crystal, system, theory, remark, result
a parallel bilayer of MoSi2N4 in AbBcBbA BcCaCcB stacking, "under a vertical pressure of 1 GPa, sites lettered from the bottom, anions in capitals", rev-vdW-DF2 with spin-orbit coupling, not checked against measurements, "absolute Γ-point VBM position (referenced to the vacuum above) -5.375 eV; layer-projected weight of the valence band maximum (VBM) on layer 1 from the bottom 93 %; layer-projected weight of the valence band maximum (VBM) on layer 2 from the bottom 7 %; EC(K) − E_vac,top -3.827 eV; fraction of the CBM state localized on layer 1 from the bottom 0.00 %; fraction of the CBM state localized on layer 2 from the bottom 100 %"
"two-layer GaS in parallel orientation (lower layer AbbA, upper layer BccB)", "at 4 GPa vertical pressure, sites listed from the bottom up, capitals for anions", HSE06 on r2SCAN+rVV10 geometries, not checked against measurements, "valence band maximum with respect to the top-side vacuum level, at 0.13 of the Γ→K distance -6.233 eV; layer-projected weight of the valence band maximum (VBM) on layer 1 from the bottom 49 %; layer-projected weight of the valence band maximum (VBM) on layer 2 from the bottom 51 %; E_CBM(M) − E_vac (top side) -3.680 eV; fraction of the CBM state localized on layer 1 from the bottom 46 %; fraction of the CBM state localized on layer 2 from the bottom 54 %"